Computed values

- In3AsTe3 in Amm2: HSE total magnetic moment per atom 0.00 μB/atom
- ZrPtGe in Pnma: r²SCAN total magnetic moment per atom 0.00 μB/atom